Compound & Space group & Theory & Mean Bader basin volume V_Bader of K [Å^3] & Mean Bader basin volume V_Bader of Sr [Å^3] & Mean Bader basin volume V_Bader of F [Å^3] \\
\hline
KSrF3 & Pnma, #62 & r²SCAN & 20.4 & 17.1 & 18.9 \\